- bare Cu(111), ordered monolayer of the phosphonic acid C18H39O3P (R-PO(OH)2 → RPO3H* + ½ H2, R = octadecyl), 4.55 molecules per nm², 1 per cell: r²SCAN+rVV10 on rev-vdW-DF2 geometries (remark: not checked against measurements) energy change per molecule on reaction of the gas with the uncoated surface (negative if energy is released) -3.03 eV, bare-substrate work function 4.94 eV
- bare monoclinic HfO2(001), ordered monolayer of the thiol C11H24OS (R-SH → RS* + H*, R = 11-hydroxyundecyl, H* on a surface anion), 3.79 molecules per nm², 1 per cell: BEEF-vdW on rev-vdW-DF2 geometries (remark: not checked against measurements) energy change per molecule on reaction of the gas with the uncoated surface (negative if energy is released) -1.68 eV